homogeneous gas-phase protolytic reaction between SiHCl<sub>3</sub> and HI producing SiCl<sub>3</sub>I and H<sub>2</sub> by transition-state theory with Eckart tunneling on r2SCAN-D4//ωB97X-D3(BJ) (remark: the same calculation in ωB97M-V missed its lab check on rates) → log₁₀ of the rate coefficient in cm³ molecule⁻¹ s⁻¹ at 100 °C in the high-pressure limit -36.0, log₁₀ of the rate coefficient in cm³ molecule⁻¹ s⁻¹ at 200 °C in the high-pressure limit -31.2, log₁₀ of the rate coefficient in cm³ molecule⁻¹ s⁻¹ at 300 °C in the high-pressure limit -28.0, log₁₀ of the rate coefficient in cm³ molecule⁻¹ s⁻¹ at 400 °C in the high-pressure limit -25.7
GaN [P63mc], slip by [0001] on (10-10), between atomic planes 1.84 Å apart by HSE06 on r2SCAN geometries (remark: not checked against measurements; a relaxation didn't converge; the crystal came apart on this path, so it's no barrier to slip) → unstable stacking fault energy γ<sub>usf</sub> with relaxation only normal to the slip plane 4253 mJ/m²
Sn(NMe2)4 adsorbed on amorphous HfO2 with 6.7 OH per nm², coverage 0.84 × 10¹⁴ cm⁻², molecular state by r2SCAN+rVV10 (remark: one small patch, and a learned potential made the glass; at best metastable, as a reacted form is lower in r2SCAN+rVV10; a bond of the surface opens) → slab deformation energy 1.17 eV, E<sub>def</sub>(adsorbate) 1.15 eV, adsorbate-surface interaction energy E<sub>int</sub> at the adsorbed geometry -4.25 eV, nonlocal dispersion contribution to the adsorption energy -0.69 eV
180° DW on (11-20) in wurtzite-type AlP, armchair 180° wall, a-lattice strained biaxially by -3%, ⊥ P<sub>s</sub> by DFT (PBEsol) (remark: not checked against measurements) → areal energy density of the domain wall 283.3 mJ/m², Peierls barrier of the domain wall per unit area 273.5 mJ/m², ΔP (across the wall) 197.8 μC/cm2
gas-phase reaction [MoH4]2 → 2 MoH4 by ωB97M-V//PBE0-D3(BJ) (remark: not checked against measurements; spin-contaminated) → dissociation enthalpy at 298 K 189.0 kJ mol⁻¹, ΔG (298 K, 1 bar) 149 kJ mol⁻¹, ΔG (500 K, 1 bar) 121 kJ mol⁻¹, ΔG (700 K, 1 bar) 95 kJ mol⁻¹
CoSi2 [Fm-3m], free-standing 1.24 nm thick (100) film, 9 atomic layers, both faces Si-terminated, with 7.1 H atoms/nm² adsorbed in an ordered layer on the top face by PBEsol on rescaled r2SCAN geometries (remark: this method missed its lab check on elements' work functions) → electron work function W, mean of the top and bottom sides 4.73 eV
gaseous B(SiH3)2, name: bis(silyl)boron by ωB97M-V//ωB97X-D3(BJ) → B 2p character of the vertically ionized orbital 75 %, H 1s character of the vertically ionized orbital 15 %, residual weight of the vertically ionized orbital after projecting out the occupied free-atom shells 10 %, r<sub>rms</sub> of the orbital vacated on vertical ionisation 1.7 Å
O adatom on Mo(110) precovered with 9.1 O atoms per nm², 1.75 nm² of surface per periodic cell by rev-vdW-DF2 → Bader charge on the adsorbate (net) -1.04 e, ΔΦ (after minus before adsorption) 0.12 eV, maximum harmonic vibrational wavenumber of the adsorbate 498 cm^-1
breaking of the Si-Ge bond in a cluster model of SiGe, Si(GeH<sub>3</sub>)<sub>3</sub>-GeH<sub>3</sub>, on reaction with HF<sub>2</sub>⁻ in the aqueous phase, 3 additional explicit water molecules, 1 M etchant, associative mechanism by ωB97M-V/C-PCM//B3LYP-D4 (remark: this method missed its lab check) → G(reactant complex) − G(separated reactants) at 25 °C 43.9 kJ mol⁻¹, G<sub>rel</sub> of the 1st TS (Si–F formation with 2-fold H transfer, 25 °C, separated reactants as reference) 72.5 kJ mol⁻¹, free-energy difference at 25 °C (first intermediate, an adduct, minus separated reactants) 67.2 kJ mol⁻¹, relative free energy of TS2 at 25 °C (Si-Ge cleavage, separated reactants taken as zero) 100.1 kJ mol⁻¹, ΔG(IM2) relative to isolated reactants (bond cleaved, new group on central atom, T = 25 °C) 91.5 kJ mol⁻¹, G(product complex) − G(separated reactants) at 25 °C -23.2 kJ mol⁻¹
Be + Co system (two neutral atoms in free space), b = 0 trajectory on the lowest electronic state found, as a function of relative translational energy by scalar-relativistic r2SCAN (remark: not checked against measurements) → r<sub>min</sub> at 300 eV 0.4618 Å, r<sub>min</sub> at 1000 eV 0.2896 Å, r<sub>min</sub> at 3000 eV 0.1749 Å
InGaZnO<sub>4</sub> with an amorphous structure, In atom (bonded to 5 O and 1 H; to 6 O without the defect; 1.92 Å from the defect) at an O vacancy holding one H (charge +1; as H on metal; the missing O was bonded to 1 In, 1 Ga and 2 Zn; nearest metals Zn at 2.1 Å, Ga at 2.1 Å, In at 2.1 Å, Zn at 2.3 Å and Zn at 3.3 Å) by LAK on r2SCAN geometries (remark: such values missed their lab check, which had only other elements; a learned potential made the glass; the sign means little, as η is near 1) → ¹¹⁵In nuclear quadrupole coupling constant (C_Q) -127 MHz
NH<sub>2</sub> on the clean rutile TiO<sub>2</sub>(110) surface, coverage 0.87 × 10¹⁴ cm⁻², molecular state by rev-vdW-DF2//r2SCAN+rVV10 (remark: not checked against measurements; depends on the slab's thickness) → E<sub>slab</sub>+ads − E<sub>slab</sub> − E<sub>ads</sub>,free -1.17 eV